First-principles data

HSEsol run on Sr4IrO6 in R-3c finished: calculated largest gap near E_F = 2.306 eV, calculated gap between the highest occupied and lowest unoccupied levels = 1.035 eV, largest local spin magnetic moment μ_spin = 0.688 μB
GW (G0W0@r2SCAN) run on Al2TaNbO8 in Cm finished: calculated largest gap near E_F = 5.989 eV, calculated gap between the highest occupied and lowest unoccupied levels = 5.989 eV